Simulation summary

CoNiSi4 (R-3m, #166), neutral Co vacancy, 24 atoms/cell
functional: LDA
average nearest-neighbor outward relaxation at the defect site: -0.042 angstrom
largest displacement magnitude among host-lattice atoms: 0.116 angstrom